Calculated properties

(0001) face of ruthenium with 25% of its hcp hollows filled by oxygen in a 2×2 superstructure, surface Ru atom (bonded to H and 9 Ru, and to Si of the adsorbate; 1.1 Å below the adsorbate-free surface's top heavy atom) beside reacted SiHCl3 (split into Cl2Si (on O and Ru), H (on Ru) and Cl (on Ru)), coverage 0.99 per nm² by r2SCAN ΔSCF on r2SCAN+rVV10 geometries (remark: its lab check passed, but had no case like this; other products may be lower) => E_B(Ru 3d5/2) (E_F = 0, calibrated to one experimental line) 279.75 eV, XPS chemical shift of Ru 3d5/2 from the substrate component -0.25 eV, initial-state contribution to the Ru 3d5/2 core-level shift relative to the substrate peak -0.31 eV, screening component of the substrate-referenced ruthenium 3d5/2 binding-energy shift 0.06 eV